Simulation summary

Q: What does HSE06 give for monoclinic PbSi₂₉N₄₀ (Pm, monoclinic)?
A: The computed band gap with SOC is 4.21 eV.

Q: What does HSE06+D3 give for Ga36Se35S (P3m1)?
A: The computed band gap with SOC is 1.75 eV, the ρ is 5.19 g/cm^3 and the energy relative to the most stable decomposition products is 0 meV per atom.

Task: estimate the r2SCANh result for tetragonal RbLa₂₀Ag₃S₃₂ (I4̄, tetragonal).
Answer: computed band gap with SOC 2.55 eV, ρ 5.19 g/cm^3 and energy relative to the most stable decomposition products 26 meV per atom

Task: estimate the HSE06 result for tetragonal ordered Hf₃Sn₀.₁₂₅Ge₀.₈₇₅O₈ (P4̄2m, tetragonal).
Answer: computed band gap with SOC 6.15 eV

Q: What does HSE06 give for monoclinic Ba₈PbW₁₆O₅₁(TeO₃)₇ (Cm, monoclinic)?
A: The computed band gap with SOC is 2.87 eV.

Task: estimate the HSE06 result for monoclinic Ca₈HfSn₁₅O₄₀ (Cm, monoclinic).
Answer: computed band gap with SOC 3.46 eV, ρ 5.33 g/cm^3 and energy relative to the most stable decomposition products 79 meV per atom

Task: estimate the r2SCANh result for triclinic Ga₈Al₇BiAs₈P₈ (P1, triclinic).
Answer: computed band gap with SOC 0.89 eV, ρ 4.23 g/cm^3 and energy relative to the most stable decomposition products 93 meV per atom

Q: What does r2SCANh give for triclinic In₂₄GaAl₇N₃₂ (P1, triclinic)?
A: The computed band gap with SOC is 1.34 eV, the ρ is 6.38 g/cm^3 and the energy relative to the most stable decomposition products is 67 meV per atom.

Q: What does HSEsol give for BaCd3Zn8Te12 (P1)?
A: The computed band gap with SOC is 1.40 eV, the ρ is 5.72 g/cm^3 and the energy relative to the most stable decomposition products is 67 meV per atom.

Task: estimate the HSEsol result for monoclinic PbMg₁₅Te₈S₈ (C2, monoclinic).
Answer: computed band gap with SOC 2.27 eV, ρ 3.47 g/cm^3 and energy relative to the most stable decomposition products 90 meV per atom

Q: What does HSE06 give for monoclinic BiAl₁₅As₁₆S₄₈ (Cm, monoclinic)?
A: The computed band gap with SOC is 1.67 eV.

Task: estimate the HSE06 result for triclinic Ag₄Ta₇VF₄₈ (P1, triclinic).
Answer: computed band gap with SOC 3.19 eV

Q: What does HSE06 give for cubic ordered In₀.₁₂₅Ga₀.₈₇₅As (F4̄3m, cubic)?
A: The computed band gap with SOC is 0.88 eV, the ρ is 5.28 g/cm^3 and the energy relative to the most stable decomposition products is 13 meV per atom.

Task: estimate the HSEsol result for Cs16Hg7ZnI8Br24 (Cm).
Answer: computed band gap with SOC 3.39 eV, ρ 4.56 g/cm^3 and energy relative to the most stable decomposition products 7 meV per atom

Task: estimate the r2SCANh result for Mg16Zn16SeS31 (Imm2).
Answer: computed band gap with SOC 3.79 eV, ρ 3.07 g/cm^3 and energy relative to the most stable decomposition products 32 meV per atom

Task: estimate the B3LYP result for rhombohedral La₁₆Bi₁₅InO₄₈ (R3, rhombohedral).
Answer: computed band gap with SOC 4.04 eV and ρ 7.15 g/cm^3

Q: What does HSE06 give for triclinic PbZr₇O₁₆ (P1, triclinic)?
A: The computed band gap with SOC is 3.84 eV.

Task: estimate the HSE06 result for orthorhombic Pb₁₅CdZr₁₆O₄₈ (Imm2, orthorhombic).
Answer: computed band gap with SOC 3.74 eV and ρ 7.81 g/cm^3

Q: What does HSE06 give for triclinic LuBi₁₅Nb₁₆O₆₄ (P1, triclinic)?
A: The computed band gap with SOC is 3.70 eV.

Task: estimate the r2SCANh result for rhombohedral ordered Ga₀.₉₃₇₅Al₀.₀₆₂₅As₀.₇₅P₀.₂₅ (R3m, rhombohedral).
Answer: computed band gap with SOC 1.81 eV, ρ 4.95 g/cm^3 and energy relative to the most stable decomposition products 9 meV per atom

Q: What does HSE06 give for triclinic La₈Sc₇InO₂₄ (P1̄, triclinic)?
A: The computed band gap with SOC is 5.94 eV, the ρ is 5.99 g/cm^3 and the energy relative to the most stable decomposition products is 1 meV per atom.

Q: What does HSE06 give for tetragonal ordered Cu₃Ta₀.₅Nb₀.₅S₄ (P4̄m2, tetragonal)?
A: The computed band gap with SOC is 2.66 eV.

Q: What does HSE06+D3 give for TmSb15Br48 (Cm) (remark: 4f levels left out)?
A: The computed band gap with SOC is 3.43 eV.

Task: estimate the r2SCANh result for triclinic La₁₇Bi₆GaO₃₆ (P1, triclinic).
Answer: computed band gap with SOC 3.51 eV, ρ 6.61 g/cm^3 and energy relative to the most stable decomposition products 89 meV per atom